crystal, space group, system, method, remark, substitutional energy [eV]
chalcopyrite cadmium tin phosphide, I-42d, "Pd(Sn), 1 in 8", r²SCAN, -, 1.59
rhombohedral ordered Zn0.5Cd0.5Te, R3m, "Sb(Zn), 1 in 7", rev-vdW-DF2, doubtful: it includes the strain energy of another functional's geometry, 2.09
rhombohedral MgSc2Au4Al, R-3m, "Li(Mg), 1 in 4", r²SCAN, -, 0.18
9R-BaRuO3, R-3m, "Sr substituting for Ba (site 2 of 2), 1 in 6", AM05, doubtful: it includes the strain energy of another functional's geometry, 0.30
Ca2MgAsSb, Cmc21, "Na substituting for Ca (9-fold site), 1 in 12", MS-PBEl, doubtful: it includes the strain energy of another functional's geometry, 1.77
tetragonal Ti3Ru, P4/mmm, "Ta(Ti) (14-fold site), 1 in 24", PBEsol, -, -0.02
cubic AgCuAl6, Fm-3m, "Co(Cu), 1 in 4", MACE-MPA-0 (machine-learned potential), -, -0.50
L10 AuCu, P4/mmm, "Pt substituting for Au, 1 in 16", HSE06, -, -0.40
rhombohedral Sb4Te3, R-3m, "Zr(Sb) (6-fold site), 1 in 16", HSE06, doubtful: it includes the strain energy of another functional's geometry, -1.81
monoclinic Pb3Sn3SeTe5, P2/m, "In(Pb) (next to 6 Te), 1 in 6", BEEF-vdW, -, 0.43
rock-salt lead sulphide, -, "Ru(Pb), 1 in 16", MACE-MPA-0 (machine-learned potential), -, 2.60
L12 Fe3Pt, -, "Cr(Pt), 1 in 8", PBEsol, doubtful, 0.64